Simulation summary

crystal  symmetry  theory  remark  highest optical phonon frequency at Γ [cm⁻¹]
Cd4ZnSe2Te3  R3m  DFT-PBEsol  without LO-TO splitting  192